Computed values

When a tungsten-for-hafnium substitution in m-HfO2 (total spin moment of 2 μB in the 0 charge state and 3 μB in the -1 charge state) is calculated with HISS (remark: a lower electronic state was found; such values missed their lab check), the E_abs for electron photoemission to the conduction band from q = -1 (vertical) is 2.56 eV.
We ran DD-r2SCAN on Al on Zr's site in monoclinic ZrO2 in P21/c (net spin 2 μB at charge +1 and 1 μB at charge 0) (remark: the same atoms are lower as another defect; the host also self-traps holes; such values missed their lab check) and found that its vertical photoionization energy for hole emission from charge state +1 is 2.26 eV.
When interstitial N in beta-Ga2O3 in C2/m (net spin 1 μB at charge 0 and 0 μB at charge -1, in a metastable form at charge -1) is calculated with HSE06 (remark: such energies were too low in their lab check), the E_abs for electron photoemission to the conduction band from q = -1 (vertical) is 1.80 eV.
We ran r²SCAN on a tin-for-silicon substitution in alpha-quartz SiO2 (total spin moment of 0 μB in the 0 charge state and 1 μB in the -1 charge state) (remark: the same atoms are lower as another defect; such energies were too low in their lab check) and found that its E_abs for electron photoemission to the conduction band from q = -1 (vertical) is 3.37 eV and its classical (Franck-Condon) emission energy for radiative hole capture at charge -1 is 3.24 eV.
When the scandium-vacancy pair (Sc(Ga)–V(N)) in wurtzite GaN in P63mc, hexagonal (total spin moment of 1 μB in the 0 charge state and 2 μB in the -1 charge state) is calculated with DD-r2SCAN (remark: the spin is unsure; such values missed their lab check), the E_abs for electron photoemission to the conduction band from q = -1 (vertical) is 1.04 eV and the classical (Franck-Condon) emission energy for radiative hole capture at charge -1 is 2.65 eV.
When substitutional ruthenium in diamond-cubic Ge in Fd-3m, cubic (total spin moment of 0 μB in the 0 charge state and 1 μB in the -1 charge state) is calculated with HSE06 (remark: such energies were too low in their lab check), the E_abs for electron photoemission to the conduction band from q = -1 (vertical) is 0.15 eV and the classical (Franck-Condon) emission energy for radiative hole capture at charge -1 is 0.64 eV.
When a hafnium-for-aluminum substitution in alpha-Al2O3 in R-3c, rhombohedral (total spin moment of 0 μB in the -1 charge state and 1 μB in the -2 charge state) is calculated with r²SCAN (remark: one charge would lose its carrier to a band; such energies were too low in their lab check), the E_abs for electron photoemission to the conduction band from q = -2 (vertical) is 1.48 eV and the classical (Franck-Condon) emission energy for radiative hole capture at charge -2 is 5.67 eV.
When a rhodium-for-zinc substitution in wurtzite ZnO in P63mc, hexagonal (total spin moment of 2 μB in the +1 charge state and 3 μB in the 0 charge state) is calculated with HSE06 (remark: a lower electronic state was found; such energies were too low in their lab check), the E_abs for electron photoemission to the conduction band from q = 0 (vertical) is 2.36 eV and the classical (Franck-Condon) emission energy for radiative hole capture at charge 0 is 0.18 eV.
We ran DD-r2SCAN on the vacancy-hydrogen pair (V(O)–H(i)) in bixbyite In2O3 in Ia-3, cubic (total spin moment of 0 μB in the +3 charge state and 1 μB in the +2 charge state) (remark: one charge is never the lowest (negative U); the pair isn't bound at some charges; such values missed their lab check) and found that its E_abs for electron photoemission to the conduction band from q = +2 (vertical) is 1.45 eV.
When the magnesium-vacancy pair (Mg(Zn)–V(O)) in ZnGaInO4 in P2/m, monoclinic (cation-ordered model, O sublattice site surrounded by 3 In + 1 Zn at 2.12 Å on average, spin moment 1 μB at charge +1 and 0 μB at charge 0, higher-energy local minimum at charge 0) is calculated with r²SCAN (remark: one charge is never the lowest (negative U); the pair isn't bound at some charges; such energies were too low in their lab check), the E_abs for electron photoemission to the conduction band from q = 0 (vertical) is 1.04 eV and the classical (Franck-Condon) emission energy for radiative hole capture at charge 0 is 0.75 eV.
We ran HISS on a vacancy on the oxygen sublattice in zircon-type HfSiO4 (total spin moment of 1 μB in the -1 charge state and 0 μB in the -2 charge state) (remark: one charge is never the lowest (negative U); the spin is unsure; a lower electronic state was found; such values missed their lab check) and found that its E_abs for electron photoemission to the conduction band from q = -2 (vertical) is 2.21 eV, its classical (Franck-Condon) emission energy for radiative hole capture at charge -2 is 6.00 eV and its vertical photoionization energy for hole emission from charge state -1 is 8.19 eV.
When the germanium interstitial in diamond cubic Si (total spin moment of 0 μB in the +2 charge state and 1 μB in the +1 charge state) is calculated with DD-r2SCAN (remark: one charge is never the lowest (negative U); such values missed their lab check), the E_abs for electron photoemission to the conduction band from q = +1 (vertical) is 0.67 eV and the classical (Franck-Condon) emission energy for radiative hole capture at charge +1 is 0.48 eV.
When Ni on C's site in C in Fd-3m (net spin 3 μB at charge -1 and 2 μB at charge -2) is calculated with r²SCAN (remark: such energies were too low in their lab check), the E_abs for electron photoemission to the conduction band from q = -2 (vertical) is 0.31 eV and the classical (Franck-Condon) emission energy for radiative hole capture at charge -2 is 4.05 eV.
We ran r²SCAN on Zn on La's site in hexagonal La2O3 in P-3m1 (net spin 2 μB at charge +1 and 1 μB at charge 0) (remark: the same atoms are lower as another defect; the host also self-traps holes; such energies were too low in their lab check) and found that its vertical photoionization energy for hole emission from charge state +1 is 1.05 eV.
We ran r²SCAN on a titanium-for-germanium substitution in rutile GeO2 (total spin moment of 0 μB in the 0 charge state and 1 μB in the -1 charge state) (remark: one charge would lose its carrier to a band; such energies were too low in their lab check) and found that its E_abs for electron photoemission to the conduction band from q = -1 (vertical) is 0.28 eV and its classical (Franck-Condon) emission energy for radiative hole capture at charge -1 is 2.23 eV.
We ran HISS on the oxygen-zinc pair (O(P)–Zn(Ga)) in 3C-GaP (total spin moment of 0 μB in the 0 charge state and 1 μB in the -1 charge state) (remark: one charge is never the lowest (negative U); such values missed their lab check) and found that its E_abs for electron photoemission to the conduction band from q = -1 (vertical) is 1.09 eV and its classical (Franck-Condon) emission energy for radiative hole capture at charge -1 is 1.45 eV.